DFT results

rutile stannic oxide, Ba_Sn by hybrid DFT (HSE06) => no-phonon line energy for hole trapping by the defect in charge state -2 1.54 eV, lattice relaxation energy for hole capture by the -2 charge state 0.63 eV, mean phonon energy E_ph for capture of a hole by the -2 charge state 53 meV, lower bound on the HR factor for hole capture at charge -2 11.9, classical hole capture barrier from the configuration coordinate diagram (initial charge -2) 0.33 eV, luminescence band maximum for radiative capture of a hole by the defect with charge -2 0.91 eV
In3Rh2Ti3 (P-62m), after r2SCAN structural relaxation by r2SCAN + SOC + Boltzmann transport with a constant mean free path (remark: the same calculation in r2SCAN missed its lab check; so anisotropic that a polycrystal's value can lie far from the mean) => effective carrier density derived from the magnitude of the averaged Hall coefficient at 295 K 0.643 ×10²² cm⁻³, Hall mobility per nanometre of carrier mean free path (T = 295 K) 3.47 cm² V⁻¹ s⁻¹
diamond cubic elemental silicon, Al_Si–N_Si, charge -1, spin 1/2, about Cs symmetry, nucleus: Si with 4 Si at 2.35 to 2.36 Å, 5.84 Å from the atom with the most spin, mean of 2 alike by r2SCAN on HSE06 geometries (remark: the isotropic part lacks core polarization) => isotropic hyperfine constant a(²⁹Si) -20.7 MHz, axial spin-dipolar term b of the ²⁹Si A-tensor (A∥ = a_iso + 2b) -1.97 MHz
the aqueous cleavage of the Si-Si bond of SiH2-SiH2 in the ring SiH2(SiH2)5 (a cluster model of amorphous silicon) by water, 3 further explicit waters, in pure water, associative path by PBE0-D3(BJ)/SMD//B3LYP-D4 (remark: this method missed its lab check) => Gibbs free energy barrier at 25 °C (largest rise from the reactants or any preceding minimum) 122.4 kJ/mol, per-bond log10 TST rate (rate in s⁻¹) in water alone at T = 25 °C -8.6
amorphous In-Ga oxide (In:Ga = 1:2), O atom (bonded to 2 In and 1 Ga; 3.93 Å from the defect) at an O vacancy (charge 0; the missing O was bonded to 2 In and 2 Ga; nearest metals Ga at 1.8 Å, In at 1.8 Å, Ga at 2.2 Å, In at 2.8 Å and Ga at 3.5 Å) by DFT (r2SCAN) (remark: such values missed their lab check; a learned potential made the glass; includes a lasting rearrangement of the glass) => ¹⁷O C_Q 6.00 MHz, asymmetry parameter η of the electric field gradient tensor 0.54
polar orthorhombic (Pca21) HfO2 with Gd on 12.5% of the cation sites and compensating vacancies on 3.12% of the O sites, stress-free, one quasi-random Hf28Gd4O62 cell, uniform polarization reversal through the tetragonal structure by r2SCAN+rVV10 (remark: 4f levels left out) => V_TS per cation 33.93 Å3, computed E_g (at the transition state) 4.43 eV
wurtzite Al0.67Sc0.33N with Zn on 6.25% of the cation sites and compensating vacancies on 2.08% of the N sites, stress-free, one quasi-random Al29Sc16Zn3N47 cell, single domain by DFT (r2SCAN) (remark: not checked against measurements) => piezoelectric tensor component e33 2.42 C/m², piezoelectric tensor component e31 -0.64 C/m², piezoelectric tensor component e15 -0.25 C/m², effective e31 of a clamped film -2.13 C/m²
InGaZnO4 (amorphous, low density, 5.53 g/cm³), Zn atom (bonded to 4 O; 3.82 Å from the defect) at an O vacancy (charge +2; the missing O was bonded to 2 In and 1 Zn; nearest metals Zn at 2.8 Å, In at 2.9 Å, Zn at 3.2 Å, In at 3.3 Å and Ga at 3.6 Å) by DFT (r2SCAN) (remark: not checked against measurements; a learned potential made the glass; without the cell's charged background, about 0.2 eV higher per unit of positive charge; with the core hole its sign may differ) => initial-state Zn 1s core-level binding energy shift relative to the Zn average in the defect-free film 0.34 eV, Zn 1s binding energy shift in the initial-state approximation, relative to the same atom without the defect 0.08 eV
Al in place of one Ti atom 5.1 Å below the Si/Ti-terminated TiSi(210) surface, axes b < c < a by r2SCAN+rVV10 on rescaled rev-vdW-DF2 geometries (remark: the same calculation in rev-vdW-DF2 missed its lab check on pure metals) => substitutional energy of Al at the Ti site (μ_Al and μ_Ti from the pure solids) 2.90 eV
SiO2/4H-SiC(11-20) interface, Si atom (bonded to 4 C at 1.83 to 1.89 Å; 2.7 Å from the defect's centre; 5.0 Å into the 4H-SiC from the interface) at interstitial C (charge +2; 7.3 Å into the 4H-SiC from the interface) in a stack by PBEsol ΔSCF on HSE06 geometries (remark: atoms' shifts narrowly missed their lab check; one small model of the interface; the frozen core made Si's shifts 12% too large in test molecules) => XPS binding-energy shift of Si 2p from the same atom's defect-free value 1.06 eV, initial-state Si 2p binding energy shift relative to the same atom in the defect-free structure 1.18 eV, Si 2p ΔBE, final-state part (with defect minus without, same atom) -0.12 eV
the gas-phase ion-pair formation e⁻ + TeHI → TeI⁺ + H⁻ + e⁻ by B2GP-PLYP-D3(BJ)//ωB97X-D3(BJ) (remark: not checked against measurements) => thermochemical onset at 0 K 10.25 eV
pseudomorphic Hf/ML-WS2, where ML denotes a single layer of WS2 by r2SCAN+rVV10 (remark: this method missed its lab check on wetting) => per-atom energy of deposited monolayer 1 relative to the unstrained bulk metal (negative if the film wets the substrate) 1.25 eV, ΔE per atom for adding monolayer 2 from unstrained bulk metal -0.20 eV, ΔE per atom for adding monolayer 3 from unstrained bulk metal 0.07 eV, γ(1 ML/substrate) − γ(bare substrate), with μ_metal = E_bulk 2.30 J/m^2, monolayer binding energy per adatom, relative to atoms in vacuum, for the first ML (> 0 if bound) 5.44 eV
gaseous PFBr, name: bromofluorophosphorus by PBE0-D3(BJ)//ωB97X-D3(BJ) (remark: not checked against measurements) => vertical IP 8.90 eV, adiabatic ionisation potential (AIP) 8.71 eV, electron affinity at the fixed neutral geometry 1.00 eV, adiabatic electron affinity 1.22 eV, vertical detachment energy of the anion 1.42 eV
CdF2(111) surface, reaction Cd* + 2 F* + HCl(g) → Cd vacancy + CdFCl(g) + HF(g) at a top Cd atom (originally bonded to 7 F), cell area 1.50 nm² by HSE06-D3(BJ)//r2SCAN+rVV10 (remark: r2SCAN+rVV10 missed its lab check on which materials etch) => net reaction energy per atom removed 3.29 eV
SiH4 adsorbed on bare rutile GeO2(110), coverage 0.93 per nm², reacted: split into SiH3 (on O) and H (on Ge), 1 Si-H bond opened by RPBE-D3//r2SCAN+rVV10 (remark: not checked against measurements; depends on the slab's thickness; other products may be lower) => reactive chemisorption energy, gas-phase reference (negative = exothermic) -1.54 eV
Ir(111), with a quarter layer of O in fcc hollows (2×2), C atom (bonded to H and 2 C; one of 3 alike) of intact adsorbed pyridine, coverage 0.98 per nm² by r2SCAN ΔSCF on r2SCAN+rVV10 geometries (remark: not checked against measurements; at best metastable, as a reacted form is lower) => core-level C 1s binding-energy shift (relative to C bonded to H and 2 C in gaseous pyridine, 1.39 and 1.39 Å from its heavy neighbours, after adding the adsorbate-free surface's work function) -0.34 eV, initial-state part of the C 1s shift (relative to C bonded to H and 2 C in gaseous pyridine, 1.39 and 1.39 Å from its heavy neighbours, after adding the adsorbate-free surface's work function) 1.73 eV, final-state (screening) part of the C 1s shift (relative to C bonded to H and 2 C in gaseous pyridine, 1.39 and 1.39 Å from its heavy neighbours, after adding the adsorbate-free surface's work function) -2.07 eV
amorphous Ta2O5 with 4.7 OH per nm², carrying the product of O-H* + Ru(dmbd)(CO)3 → O-Ru(CO)3(dmbd·H)*, H2 adsorbed, 1.27 nm² cell by transition-state theory on r2SCAN+rVV10 (remark: not checked against measurements; one patch of a glass that a learned potential made; the precursor's own reaction is doubtful; the slab has a lower form) => Arrhenius activation energy of molecular desorption at 250 °C 0.02 eV, log10 of the pre-exponential factor for molecular desorption in s⁻¹ at 250 °C 12.6, decadic logarithm of the molecular desorption rate constant in s⁻¹ at 150 °C 12.4, decadic logarithm of the molecular desorption rate constant in s⁻¹ at 250 °C 12.4, decadic logarithm of the molecular desorption rate constant in s⁻¹ at 350 °C 12.5, decadic logarithm of the molecular desorption rate constant in s⁻¹ at 450 °C 12.5
SiCl3N(C(CH3)(NCH(CH3)2))(CH(CH3)2)* → iPr-amd* + SiCl3* on the Si-terminated CoSi2(111) surface, iPr-amd: N,N'-diisopropylacetamidinate by optB88-vdW//rev-vdW-DF2 (remark: the same calculation in rev-vdW-DF2 missed its lab check; a lower, chelated state may have been missed; a lower path, on which other bonds change too, may exist) => activation energy (E_a) relative to the adsorbed reactant state 2.21 eV
AlCl3F* → AlCl2F* + Cl* on the Al-terminated Al3Ti(110) surface by r2SCAN+rVV10//rev-vdW-DF2 (remark: this method puts whole depositions too far uphill) => energy change of the surface reaction, each species adsorbed on its own -0.27 eV
Pca21-phase ZrO2 with scandium on 6.25% of its cation sites, 1.56% of its O sites vacant to compensate and a further 1.56% vacant without compensation, at zero stress, single quasirandom Zr30Sc2O62 supercell without domain walls, tensor axes: 1 long axis, 3 along P (P = 0 in fluorite) by DFT-PBEsol (remark: not checked against measurements) => piezoelectric tensor component e33 -1.52 C/m², piezoelectric tensor component e31 -1.13 C/m², piezoelectric tensor component e32 -1.53 C/m², piezoelectric tensor component e15 -0.17 C/m², piezoelectric tensor component e24 0.80 C/m²
the reaction SiI3CH3* → SiI2CH3* + I* on Si-terminated C54-TiSi2(111) by rev-vdW-DF2 (remark: not checked against measurements) => energy change of the surface reaction, each species adsorbed on its own -1.05 eV
surface reaction Al(CH3)2Br_ads → Al(CH3)2_ads + Br_ads on single-crystal W(110) by r2SCAN+rVV10//rev-vdW-DF2 (remark: the same calculation in rev-vdW-DF2 missed its lab check; no saddle was found on the path; a reactant or product has no intact minimum) => peak energy of the proposed reaction pathway with respect to the gaseous reactant -2.84 eV
Zn-Zr co-doped wurtzite GaN with 16.7% Zn and 16.7% Zr on the cation sites, 0 GPa, Ga32Zn8Zr8N48 quasirandom supercell, single configuration by DFT (LDA) (remark: the same calculation in r2SCAN+rVV10 missed its lab check) => ε_∞,⊥ 6.58, ion-clamped dielectric constant parallel to c 6.76
one Pd atom on free-standing pristine monolayer InSe, at the transition state for passing through by r2SCAN+rVV10 => out-of-plane distance from the centre plane of the sheet 1.14 angstrom, QTAIM charge of Pd -0.25 e, Hirshfeld spin moment of Pd 0.00 μ_B, M_tot 0 μ_B, closest Pd–In distance 2.58 angstrom, closest Pd–Se distance 2.79 angstrom
reaction MoCl2(NH2)(g) + e⁻ → MoCl2⁺(g) + NH2⁻(g) + e⁻ by B2GP-PLYP-D3(BJ)//ωB97X-D3(BJ) (remark: not checked against measurements) => thermochemical onset at 0 K 11.62 eV
free-standing slab model of the (010) surface of polar orthorhombic Pmn2_1 HfO2 containing 8 cation layers, indices based on a 3.4 × 5.1 × 3.8 Å unit cell, bare surfaces by HSE06 on r2SCAN+rVV10 geometries (remark: this method missed its lab check; it may have no barrier to the lower form; only metastable; the k-mesh can miss a band edge) => ionization energy from the bulk VBM averaged over both surfaces 9.16 eV
the reaction Sc(CH3CH(CH2)CH3)Cl2* → Sc(CH3C(CH2)CH3)Cl2* + H* on Al/Sc-terminated Al3Sc(111) by RPBE//rev-vdW-DF2 (remark: the barrier may be too low, as DFT didn't follow the whole path) => activation energy (E_a) relative to the adsorbed reactant state 0.66 eV
isolated neutral Si–V atom pair, lowest electronic state found, relative to the separated-atom limit by scalar-relativistic MP2 (remark: not checked against measurements) => interaction energy at a separation of 1.6 Å 3.387 eV, interaction energy at a separation of 1.8 Å 0.412 eV, interaction energy at a separation of 2 Å -0.732 eV
gaseous SbI2, name: antimony diiodide by PBE0-D3(BJ)//ωB97X-D3(BJ) (remark: not checked against measurements) => vertical IP 7.75 eV, adiabatic ionisation potential (AIP) 7.79 eV
Co(0001) with a terrace Cl density of 7.1 per nm², etch step *CoCl2 + *Cl → CoCl3(g) (the Co is an adatom, and takes Cl from the terrace), cell area 0.84 nm² by rev-vdW-DF2//r2SCAN+rVV10 (remark: not checked against measurements; the open-shell product is less sure) => overall barrier including desorption (largest rise from any state to a later one) 1.64 eV
N3≡Si• dangling bond near the Si3N4/Al0.25Ga0.75N polar-face interfaces, 1.0 Å into the amorphous Si3N4 from interface 2, the N face, (000-1), of Al0.25Ga0.75N against Si3N4, total charge 0, reaction: among the atoms of Si• + HCl, a step that breaks N-Si and Si-H and forms N-H and Si-Cl by HISS (remark: one path at one site in one model; a more direct path may be much lower; the dangling bond's spin starts on another atom; not checked against measurements) => energy of the transition state with respect to the neutral dangling bond plus free HCl 1.21 eV
gas-phase protolysis NiCp2 + HCl → NiCpCl + CpH by transition-state theory with Eckart tunneling on r2SCAN-D4//ωB97X-D3(BJ) (remark: the same calculation in ωB97M-V missed its lab check on rates; part of the path wasn't followed, so the barrier may be higher) => log10 of the high-pressure-limit rate constant (cm³ molecule⁻¹ s⁻¹) at 100 °C -17.3, log10 of the high-pressure-limit rate constant (cm³ molecule⁻¹ s⁻¹) at 200 °C -16.2, log10 of the high-pressure-limit rate constant (cm³ molecule⁻¹ s⁻¹) at 300 °C -15.5, log10 of the high-pressure-limit rate constant (cm³ molecule⁻¹ s⁻¹) at 400 °C -14.9